Formula; Space group; Theory; Remark; Formation energy referenced to the Cmcm phases of LaGe and LaSi [meV/atom]
ordered LaSi0.875Ge0.125; Cm, #8; vdW-DF-C09; doubtful: it includes the strain energy of another functional's geometry; 2.677